Calculated properties

Compound & Space group & Functional & Result \\
\hline
monoclinic Li$_{4}$AlRhO$_{6}$ & C2 & r²SCAN & formation energy per atom -2.1 eV per atom \\
monoclinic TlAuCl$_{4}$ & C2/c & r²SCAN+rVV10 & Pugh's ratio B/G 3.11; longitudinal wave velocity 2.22 km/s; speed of sound (transverse waves) 1.05 km/s; mean sound speed 1.18 km/s; Debye temperature 117 K; minimum lattice thermal conductivity κ$_{min}$ 0.27 W m-1 K-1 \\
orthorhombic Ba$_{2}$ReH$_{7}$ & Fmm2 & r²SCAN & mean atomic volume 14 A^3/atom \\
NaPb2MnCl8 & P2/m & HSE & theoretical VBM–CBM gap 0.0 eV \\